{"formula": "the reaction SiN(C(CH3)(NCH3))(CH3)* → Me-amd* + Si* on Rh(111)", "case": "Me-amd: N,N'-dimethylacetamidinate", "xc": "harmonic transition-state theory on optB88-vdW//rev-vdW-DF2", "remark": "the same calculation in rev-vdW-DF2 missed its lab check on barriers", "log10 of the rate constant of the forward reaction in s⁻¹ at 200 °C": 9.7, "log10 of the rate constant of the forward reaction in s⁻¹ at 300 °C": 10.2, "log10 of the rate constant of the forward reaction in s⁻¹ at 400 °C": 10.6, "log10 of the backward rate constant in site⁻¹ s⁻¹ at 300 °C and unit coverages": 9.1}
{"formula": "zinc-blende InP", "sg": "F-43m", "case": "As on In's site, charge +2, no free-carrier scattering, 1e20 defects/cm³", "xc": "r2SCAN + T-matrix and Boltzmann transport", "remark": "this method missed its lab check on dopants that give free carriers; the defect's scattering is probably a little low", "LTC at 300 K with a 20 nm boundary MFP [W/m·K]": 3.75, "LTC at 300 K with a 100 nm boundary MFP [W/m·K]": 8.43, "LTC at 300 K with a 1000 nm boundary MFP [W/m·K]": 18.7}
{"formula": "wurtzite Al₀.₆₇Sc₀.₃₃N doped with 8.33% Y on the cation sites", "case": "(0001) epitaxial film, biaxial strain of 0%, alloy modelled by one Al₂₈Sc₁₆Y₄N₄₈ SQS, spatially uniform P reversal passing through hexagonal BN-like layers", "xc": "LDA", "remark": "not checked against measurements", "polarization reversal barrier [meV per formula unit]": 173.5, "end-point energy difference of the switching path (final minus initial) at fixed dopant arrangement [meV per formula unit]": 4.4}
{"formula": "gaseous MoF2", "xc": "PBE0-D3(BJ)", "energy of the broken-symmetry triplet relative to the quintet [kJ/mol]": 74.5}
{"formula": "TiN(100) (clean surface)", "case": "inhibitor layer of butylsilane (bound by SiH3(nBu) → SiC4H11* + ½ H2), 1.78 nm² of surface per supercell", "xc": "RPBE//r2SCAN+rVV10", "remark": "r2SCAN+rVV10 missed its lab check on layers' densities and losses; its electronic state is in doubt; the full layer is unfavourable at 200 °C and 100 Pa", "incremental reaction energy per molecule from 5 to 5.6 molecules per nm² [eV]": 2.08, "incremental reaction energy per molecule from 5.6 to 6.2 molecules per nm² [eV]": 6.13}
{"formula": "monoclinic hafnia", "sg": "P2₁/c, no. 14", "case": "S-for-O substitution, threefold-coordinated O site, neutral charge state, S relaxed off-site, directionally averaged", "xc": "HSE06 (partly with r2SCAN force constants) + T-matrix and Boltzmann transport", "remark": "the same calculation in r2SCAN missed its lab check; the host's anharmonic force constants fit less well than usual", "lattice heat conductivity for 1 × 10¹⁷ defects per cubic centimetre at 300 K [W/m·K]": 13.1, "lattice thermal conductivity at 300 K for a defect concentration of 1 × 10¹⁸ cm⁻³ [W/m·K]": 13.0, "κ_lat(300 K) at a defect concentration of 1×10¹⁹ cm⁻³ [W/m·K]": 12.8, "phononic thermal conductivity at 300 K with 1 × 10²⁰ defects per cubic centimeter [W/m·K]": 11.0, "300 K lattice thermal conductivity at a defect density of 1E21 cm-3 [W/m·K]": 6.36}
{"formula": "gas-phase reaction H2O + SiH(NH2)3 → H2 + Si(OH)(NH2)3", "case": "second reactant: a molecular model of a hydride on nitride; surface modeled: silicon nitride", "xc": "transition-state theory with Eckart tunneling on r2SCAN-D4//ωB97X-D3(BJ)", "remark": "not checked against measurements", "log10 k at 100 °C (high-pressure limit, k in cm³ molecule⁻¹ s⁻¹)": -28.9, "log10 k at 200 °C (high-pressure limit, k in cm³ molecule⁻¹ s⁻¹)": -25.8, "log10 k at 300 °C (high-pressure limit, k in cm³ molecule⁻¹ s⁻¹)": -23.7, "log10 k at 400 °C (high-pressure limit, k in cm³ molecule⁻¹ s⁻¹)": -22.2}
{"formula": "model SiOCH surface (methylated a-SiO₂, 2.8 Si-CH₃ and 1.4 OH per nm²) bearing O-MoOF₃* formed from O-H* and MoOF₄ with release of HF", "case": "reaction MoOF3* + H2 → MoHOF2* + HF, in-plane cell area 1.45 nm², pressure of the gas 10 Pa", "xc": "transition-state theory on r2SCAN+rVV10", "remark": "not checked against measurements; one patch of a glass that a learned potential made; the reference surface relaxed to a lower form; the slab may have a lower form", "lg(r_net / s⁻¹) per site, competing pathways excluded, T = 150 °C": -15.0, "lg(r_net / s⁻¹) per site, competing pathways excluded, T = 250 °C": -11.6, "lg(r_net / s⁻¹) per site, competing pathways excluded, T = 350 °C": -9.4, "lg(r_net / s⁻¹) per site, competing pathways excluded, T = 450 °C": -7.7}
{"formula": "B1-phase GaN with Y occupying 41.7% of cation sites", "case": "fully relaxed, single Ga₂₈Y₂₀N₄₈ SQS", "xc": "LDA", "remark": "the same calculation in r2SCAN+rVV10 missed its lab check", "E − E_wz [meV per formula unit]": 265.3}
{"formula": "CO/Mo(110) with 12.5 CO nm⁻² preadsorbed", "case": "slab area 1.12 × 10⁻¹⁴ cm² per cell", "xc": "RPBE//rev-vdW-DF2", "remark": "the same calculation in rev-vdW-DF2 missed its lab check on clean surfaces", "adsorption energy E_ads (negative = bound) [eV]": 0.04, "ΔE_ads relative to the clean surface (positive = weaker adsorption) [eV]": 1.49}
{"formula": "wurtzite GaN with Y on 16.7% of the cation sites", "case": "(0001) film at -3% biaxial strain, one quasi-random Ga40Y8N48 cell, lowest unconstrained path found for polarization reversal in 48 formula units", "xc": "r2SCAN+rVV10", "remark": "not checked against measurements", "polarization reversal barrier [meV per formula unit]": 99.0}
{"formula": "hydroxylated β-Ga₂O₃(010) with 5.8 terminal and 5.8 bridging OH/nm²", "case": "reaction O-H* + ZnMe2 → O-ZnMe* + CH4 (first ligand exchange), slab model with a 1.37 nm² lateral cell", "xc": "r2SCAN+rVV10", "zero-point vibrational contribution to the activation energy out of the adsorbed precursor state [eV]": -0.13, "ZPE(TS) − ZPE(separated reactants) [eV]": -0.09, "ZPE contribution to the adsorption energy of the precursor state before reaction [eV]": 0.03, "ΔZPE of reaction (separated reactants → separated products) [eV]": -0.01}
{"formula": "bare Ru(0001) surface", "case": "reaction [C2H5O]* + HfCp(NMe2)3 → NMe2* + [C2H5O]Hf(C5H5)(NMe2)2 (HfCp(NMe2)3 = (cyclopentadienyl)tris(dimethylamido)hafnium) at a full inhibitor layer of ethanol (bound by EtOH → C2H5O* + ½ H2; 5.7 per nm²), less one molecule per cell,, 1.57 nm² of surface per supercell", "xc": "rev-vdW-DF2//r2SCAN+rVV10", "remark": "not checked against measurements; from a constrained structure, not a true saddle; the products lie above the transition state", "transition-state energy referenced to the reactants at infinite separation [eV]": 0.50}
{"formula": "hydrogen transfer from adsorbed CHNH to the Si-terminated (101̄1) surface of hexagonal MoSi₂ to form adsorbed CNH", "xc": "rev-vdW-DF2", "remark": "not checked against measurements", "reaction energy relative to isolated adsorbed species, without coadsorbate interactions [eV]": 0.39}
{"formula": "wurtzite AlN with 8.33% B on the cation sublattice, the B atoms occupying only every other basal plane", "case": "stress: 0, cell: Al₄₄B₄N₄₈, polarization switching: homogeneous, path: via layered hexagonal", "xc": "HSE06 on r2SCAN+rVV10 geometries", "calculated VBM–CBM gap (at the transition state) [eV]": 4.8}
{"formula": "the aqueous cleavage of the Si-O bond of Si(OH)2F-OSi(OH)3 (a cluster model of SiO2) by HF with HCl", "case": "3 further explicit waters, etchant at 1 mol/L, its parts already together, associative path", "xc": "ωB97M-V/C-PCM//B3LYP-D4", "remark": "this method missed its lab check", "effective activation Gibbs energy at 25 °C (maximum rise above the lowest preceding minimum, reactants included) [kJ/mol]": 37.3, "log10 of the Eyring rate constant per bond (s⁻¹) at 25 °C and 1 M preassociated etchant": 6.3}
{"formula": "SiH₂Br₂ adsorbed on the W (110) facet", "xc": "rev-vdW-DF2", "remark": "this method missed its lab check; some starts fell apart, so it may be short-lived", "adsorption energy E_ads (negative = bound) [eV]": -2.88, "formation energy relative to HBr(g), SiH₄(g) and H₂(g) [eV]": -4.40}
{"formula": "amorphous InGaO_x (In/Ga = 1/1)", "case": "O atom (bonded to 3 In and 1 Ga at 1.87 to 2.61 Å), pristine, quenched model 3", "xc": "LAK on r2SCAN geometries", "remark": "such values missed their lab check; a learned potential made the glass", "oxygen-17 quadrupolar coupling C_Q [MHz]": 3.36}
{"formula": "Ta((CH3)3CNH)N adsorbed on N-terminated ε-TaN(10-11)", "xc": "rev-vdW-DF2", "total net Bader charge summed over the adsorbate atoms [e]": -0.18, "adsorbate-induced work function change, one adsorbate per 1.12 nm² [eV]": -1.20, "maximum harmonic vibrational wavenumber of the adsorbate [cm^-1]": 3322}
{"formula": "Al₂O₃ (amorphous, initially bare) after 2-for-1 substitution of F for O at 2.7 O sites per square nanometer", "case": "reaction O(surface) + F2(g) → 2 F(surface) + 1/2 O2(g), periodic surface cell, 1.11 nm² in area", "xc": "rev-vdW-DF2//r2SCAN+rVV10", "remark": "not checked against measurements; a rebuilt layer, which a real surface needn't reach; one patch of a glass that a learned potential made; the slab may be too thin", "avg. reaction energy, zero to current coverage [eV]": -5.36}
{"formula": "ferroelectric o-phase (Pca21) Hf₀.₅Zr₀.₅O₂ (001) layer between two grounded W (110) contacts", "case": "t_FE = 10 cation layers, cation-ordered, W (bcc) strained to the FE, abrupt interfaces, single domain, P referenced to Fm-3m fluorite", "xc": "TASK on r2SCAN+rVV10 geometries", "remark": "not checked against measurements", "out-of-plane internal field E_int in the film (positive if parallel to the polarization) [MV/cm]": 1.8}
{"formula": "aqueous conversion of [SiO(C3H4O3)(OH)2]²⁻ (tetrahedral, singlet, ligand bound by 1 alcohol O) to [Si(C3H4O3)(OH)4]²⁻ (trigonal bipyramidal, singlet, ligand bound by 1 alcohol O)", "case": "balanced by liquid water; ligand, in any protonation state: L-lactate", "xc": "ωB97M-V/SMD//B3LYP-D4 with 12 explicit outer waters and a learned potential's vibrations", "remark": "not checked against measurements; unsure by about 10 kJ/mol", "ΔG° at 25 °C [kJ/mol]": 27.0}
{"formula": "Cl dopant at the O site of amorphous Ga-Zn-O with cation ratio Ga:Zn = 2:1", "case": "O site, originally CN = 3 with r(O–Ga) = 1.87, 1.90, 1.94 Å, E_C − E_F = 0, w.r.t. ½Cl₂ and ½O₂", "xc": "HSE06", "remark": "a learned potential made the glass; not checked against measurements; one site in one model", "formation energy in charge state +1 [eV]": 3.04, "formation energy in charge state -1 [eV]": 3.31}
{"formula": "PH₃ adsorbed on the Ir (111) facet", "xc": "detailed balance with unit sticking on r2SCAN+rVV10//rev-vdW-DF2", "remark": "the same calculation in rev-vdW-DF2 missed its lab check on binding energies; some starts fell apart, so it may be short-lived", "log10(k_d/s⁻¹) for desorption at 200 °C": -6.7, "log10(k_d/s⁻¹) for desorption at 300 °C": -2.9, "log10(k_d/s⁻¹) for desorption at 400 °C": -0.2}